{"compound": "Hf0.5Zr0.5O2:Gd,F (P21/c monoclinic) with 12.5% cation-site Gd and 6.25% anion-site F", "system": "fully relaxed, single Hf14Zr14Gd4O60F4 SQS", "method": "r2SCAN+rVV10", "effective number of nearest neighbors of Gd": 6.8, "average bond length lav of Gd [Å]": 2.281, "effective number of nearest neighbors of Hf": 6.7, "average bond length lav of Hf [Å]": 2.131, "effective number of nearest neighbors of Zr": 6.6, "average bond length lav of Zr [Å]": 2.141}
{"compound": "zincblende SiGe", "system": "substitutional Sn impurity at the Ge site complexed with the Si vacancy (SnGe–VSi), chemically ordered alloy, defect charge -1, total spin 1/2, approximate point group Cs", "method": "PBEsol on HSE06 geometries", "remark": "sensitive to the k-mesh", "sum of Ge atomic spin populations [electrons]": 0.52, "sum of Si atomic spin populations [electrons]": 0.46, "sum of Sn atomic spin populations [electrons]": 0.01}
{"compound": "V_N + O near the Al2O3/GaN(0001) interface", "system": "0.9 Å deep in GaN, interface 2, N-face (000-1) GaN/Al2O3", "method": "TASK", "remark": "one site in one model; shallow levels aren't counted", "defect charge q stable over the whole GaN bandgap [e]": 1}
{"compound": "bare m-HfO2(001) surface", "system": "Si atom (in Cl4Si2; bonded to 2 Cl and Si, and to O of the surface; one of 2 alike) of reacted Si2Cl6 (split into Cl4Si2 (on O) and 2 × Cl (on Hf)), θ = 0.95 nm⁻²", "method": "r2SCAN ΔSCF on r2SCAN+rVV10 geometries", "remark": "not checked against measurements; the surface is metastable, as it has a lower form; other products may be lower", "chemical shift ΔEb of the silicon 2p3/2 binding energy relative to silicon bonded to 3 chlorine atoms and to silicon in Si2Cl6 vapour [eV]": -2.06, "Si 2p3/2 BE shift due to initial-state effects (ref. Si bound to 3 Cl and Si in Si2Cl6 vapour) [eV]": -1.22, "Si 2p3/2 final-state shift vs. Si with 3 Cl and one Si as nearest neighbors in Si2Cl6 vapor [eV]": -0.84}